crystal & symmetry & case & method & ⟨δ⟩ relative to Ir metal [mm/s] \\
\hline
Ti₃TaIr₁₂ & P4/mmm, #123 & 193Ir Mössbauer resonance & r²SCAN & 0.68 \\
NpIr₂Si₂ & P4/nmm, #129 & 193Ir Mössbauer resonance & r²SCAN & 0.70 \\